Calculated properties

Compound & Space group & Theory & Work function [eV] \\
\hline
La₅Al₂(0 1 0) surface & No. 15 & DFT (r2SCAN) & 3.03 \\